Formula; Case; Functional; Remark; Infrared intensity (per cell, summed over both in-plane directions) [km/mol]
α-cristobalite SiO2(101) with 4.9 single silanols per nm²; "band of the bend of OH bonded to Si (the highest in wavenumber of 3 such; one mode per cell) at the reacting site after the step Si-O-H* + HfCl4 → Si-O-HfCl3* + HCl (earlier: SiCl4 binds at O-H and loses Cl as HCl, then H2O replaces the grafted group's Cl with OH, releasing HCl (three times)), 1.6 nm² cell"; PBEsol; "not checked against measurements; the product may have lower forms; rough, from few k-points"; 110